Calculated properties

Q: What does Boltzmann equation in PET-OMat, on a structure that the potential relaxed and DFT didn't give for MgNi2Mn3O8 (space group C2221) (temperature: 300)?
A: The wave-like tunneling fraction of κL at 300 K from the Boltzmann transport equation with a machine learning potential is 2.85 %, the 4ph share of the total scattering rate of heat-carrying phonons at 300 K (phonon BTE with an ML potential) is 2.4 %, the phonon mean free path at 50% cumulative lattice thermal conductivity at 300 K (BTE, machine-learning potential) is 112.1 nm, the κ_lat (a axis, 300 K, MLIP-BTE) is 14.50 W m⁻¹ K⁻¹, the κ_lat along the b axis at 300 K from the phonon Boltzmann equation with a machine-learned potential is 15.77 W m⁻¹ K⁻¹ and the c-axis κ_lat at 300 K from Boltzmann transport with a machine-learned force field is 17.28 W m⁻¹ K⁻¹.

Task: estimate the Boltzmann equation in PET-OMat, on a structure that the potential relaxed and DFT didn't result for ZnNiO2 (space group P3m1) (temperature: 300).
Answer: wave-like tunneling fraction of κL at 300 K from the Boltzmann transport equation with a machine learning potential 3.00 %, 4ph share of the total scattering rate of heat-carrying phonons at 300 K (phonon BTE with an ML potential) 15.0 %, phonon mean free path at 50% cumulative lattice thermal conductivity at 300 K (BTE, machine-learning potential) 12.7 nm, κ_lat (a axis, 300 K, MLIP-BTE) 7.86 W m⁻¹ K⁻¹, κ_lat along the b axis at 300 K from the phonon Boltzmann equation with a machine-learned potential 7.86 W m⁻¹ K⁻¹ and c-axis κ_lat at 300 K from Boltzmann transport with a machine-learned force field 6.66 W m⁻¹ K⁻¹